- KCuC<sub>2</sub> (potassium copper carbide) (P4/mmm): SG4 elastic constant C<sub>13</sub> 1.02 GPa, elastic constant C<sub>33</sub> 349.2 GPa, elastic constant C<sub>44</sub> 2.30 GPa, Poisson's ratio (Hill) 0.283
- ordered In<sub>0.4</sub>Ga<sub>0.4</sub>Al<sub>0.2</sub>P (R3m): PBEsol elastic constant C<sub>13</sub> 41.18 GPa, elastic constant C<sub>33</sub> 151.8 GPa, elastic constant C<sub>44</sub> 35.92 GPa, Poisson's ratio (Hill) 0.273, H<sub>V</sub> (empirical estimate) 6.172 GPa, speed of sound (longitudinal, polycrystalline) 5.636 km s⁻¹
- intermetallic Ta<sub>2</sub>RhPd (P4/mmm): PBEsol elastic constant C<sub>13</sub> 175.2 GPa, elastic constant C<sub>33</sub> 392.4 GPa, elastic constant C<sub>44</sub> 127.5 GPa, isotropically averaged Drude plasma energy 6.321 eV, ab-plane unscreened plasma frequency 6.444 eV, Drude plasma frequency for light polarized along c 6.069 eV
- ordered Mg<sub>0.5</sub>Hg<sub>0.5</sub>SiSb<sub>2</sub> (I-4): r2SCAN elastic constant C<sub>13</sub> 39.91 GPa, elastic constant C<sub>33</sub> 66.75 GPa, elastic constant C<sub>44</sub> 32.93 GPa, Poisson's ratio (Hill) 0.290, speed of sound (longitudinal, polycrystalline) 3.962 km s⁻¹, S-wave velocity of the polycrystalline material 2.153 km s⁻¹
- Na<sub>2</sub>BaS<sub>2</sub> (sodium barium sulfide) (I4/mmm): BEEF-vdW elastic constant C<sub>13</sub> 16.34 GPa, elastic constant C<sub>33</sub> 76.81 GPa, elastic constant C<sub>44</sub> 1.81 GPa, Poisson's ratio (Hill) 0.378, speed of sound (longitudinal, polycrystalline) 3.805 km s⁻¹, S-wave velocity of the polycrystalline material 1.683 km s⁻¹
- LiHfNO (P-6m2): LDA elastic constant C<sub>13</sub> 67.47 GPa, elastic constant C<sub>33</sub> 549.3 GPa, elastic constant C<sub>44</sub> 103.8 GPa, Poisson's ratio (Hill) 0.333
- CsK2I3 (P-3m1): LDA elastic constant C<sub>13</sub> 13.01 GPa, elastic constant C<sub>33</sub> 20.11 GPa, elastic constant C<sub>44</sub> 12.95 GPa, Poisson's ratio (Hill) 0.302, speed of sound (longitudinal, polycrystalline) 2.545 km s⁻¹, S-wave velocity of the polycrystalline material 1.357 km s⁻¹
- Ra<sub>4</sub>SbP<sub>3</sub>H<sub>4</sub> (R3m): PBEsol elastic constant C<sub>13</sub> 20.93 GPa, elastic constant C<sub>33</sub> 36.07 GPa, elastic constant C<sub>44</sub> 21.37 GPa, Poisson's ratio (Hill) 0.279, speed of sound (longitudinal, polycrystalline) 2.978 km s⁻¹, S-wave velocity of the polycrystalline material 1.648 km s⁻¹